| Crystal | Space group | Case | Theory | Remark | Result |
|---|---|---|---|---|---|
| AlN | - | Ga_{Al} center, defect charge of 0 | DFT (r2SCAN) | such values missed their lab check | initial-state N 1s BE shift vs. the perfect crystal (avg. of 3 atoms, 1.9 Å from defect center) 0.18 eV; N 1s XPS binding energy shift from the pristine host (initial-state approximation, one atom 2.0 Å away from the defect center) 0.20 eV; N 1s XPS binding energy shift from the pristine host (initial-state approximation, one atom 3.1 Å away from the defect center) 0.02 eV |
| wurtzite GaN | P63mc | interstitial Ga, charge +1 | DFT (r2SCAN) | such values missed their lab check | N 1s XPS binding energy shift from the pristine host (initial-state approximation, one atom 1.9 Å away from the defect center) -0.06 eV; initial-state N 1s BE shift vs. the perfect crystal (avg. of 2 atoms, 2.1 Å from defect center) 1.06 eV; initial-state N 1s BE shift vs. the perfect crystal (avg. of 2 atoms, 2.8 Å from defect center) 0.05 eV; N 1s XPS binding energy shift from the pristine host (initial-state approximation, one atom 3.1 Å away from the defect center) 0.49 eV; N 1s XPS binding energy shift from the pristine host (initial-state approximation, one atom 3.5 Å away from the defect center) 0.58 eV; N 1s XPS binding energy shift from the pristine host (initial-state approximation, one atom 3.6 Å away from the defect center) 0.58 eV |
| beta-Si3N4 | - | C_{Si}-Mg_{Si}, defect charge of 0 | DFT (r2SCAN) | such values missed their lab check | N 1s XPS binding energy shift from the pristine host (initial-state approximation, one atom 0.8 Å away from the defect center) -0.10 eV; N 1s XPS binding energy shift from the pristine host (initial-state approximation, one atom 2.0 Å away from the defect center) 1.24 eV; N 1s XPS binding energy shift from the pristine host (initial-state approximation, one atom 2.4 Å away from the defect center) -1.66 eV; Si 2p XPS binding energy shift from the pristine host (initial-state approximation, one atom 2.5 Å away from the defect center) -0.02 eV; N 1s XPS binding energy shift from the pristine host (initial-state approximation, one atom 2.5 Å away from the defect center) 1.50 eV; Si 2p XPS binding energy shift from the pristine host (initial-state approximation, one atom 2.6 Å away from the defect center) -0.28 eV |
| sinoite (Si2N2O) | - | C_{N}-V_{O}, defect charge of -1 | DFT (r2SCAN) | such values missed their lab check | N 1s XPS binding energy shift from the pristine host (initial-state approximation, one atom 2.4 Å away from the defect center) -0.72 eV; N 1s XPS binding energy shift from the pristine host (initial-state approximation, one atom 2.5 Å away from the defect center) -0.70 eV; N 1s XPS binding energy shift from the pristine host (initial-state approximation, one atom 3.0 Å away from the defect center) -0.86 eV; N 1s XPS binding energy shift from the pristine host (initial-state approximation, one atom 3.2 Å away from the defect center) -0.88 eV; N 1s XPS binding energy shift from the pristine host (initial-state approximation, one atom 3.4 Å away from the defect center) -0.91 eV; initial-state ΔEB(N 1s), defective minus perfect crystal, for a single atom 3.5 Å from the defect centre (lower signed value of 2 site types there) -0.90 eV |